DFT results

surface step chd* → cyclo[CH2CHCHCHCHCH]* + H* on the Rh(111) surface carrying 7.9 preadsorbed CO per nm², 1.01 nm² cell, chd: 1,3-cyclohexadiene by r2SCAN+rVV10//rev-vdW-DF2 (remark: the same calculation in rev-vdW-DF2 missed its lab check on clean surfaces' barriers; the slab's lower magnetic state isn't used; the clean surface's value is doubtful) -> energy of the transition state less that on the clean surface, both relative to the gas 0.44 eV
reaction Mo((CH3)3CN)2Cl2* + B* → Mo((CH3)3CN)2Cl* + BCl* on Mo(110) precovered with 24.0 B per nm², slab cell with a surface area of 1.75 nm² by r2SCAN+rVV10//rev-vdW-DF2 (remark: the same calculation in rev-vdW-DF2 missed its lab check on clean surfaces' barriers; the barrier may be far too high, as the path may not begin at the reactant's lowest pose; the search may have missed a lower arrangement of the layer; the clean surface was searched harder than the layer; the clean surface's cell may differ in width) -> energy of the transition state less that on the clean surface, both relative to the gas 3.62 eV
HCHO* → HCO* + H* step on the (0001) facet of Ru precovered with 1.3 hfac per nm², 1.59 nm² cell, hfac: hexafluoroacetylacetonate by optB88-vdW//rev-vdW-DF2 (remark: the same calculation in rev-vdW-DF2 missed its lab check on clean surfaces' barriers; the clean surface's cell may differ in width) -> energy of the transition state less that on the clean surface, both relative to the gas -0.08 eV
the reaction NH3* → NH2* + H* on Ir(211) precovered with 1.6 (Cp) per nm², 1.82 nm² cell by optB88-vdW//rev-vdW-DF2 (remark: the same calculation in rev-vdW-DF2 missed its lab check on clean surfaces' barriers; the clean surface's cell may differ in width) -> energy of the transition state less that on the clean surface, both relative to the gas 0.29 eV
SiH3Cl* dissociation to SiH3* + Cl* on the Ni/Si termination of NiSi(111), Cp-precovered at 1.9 nm⁻², slab cell with a surface area of 1.54 nm² by rev-vdW-DF2 (remark: this method missed its lab check on clean surfaces' barriers; the clean surface was searched harder than the layer; it binds differently on the clean surface; the clean surface's cell may differ in width) -> energy of the transition state less that on the clean surface, both relative to the gas -0.49 eV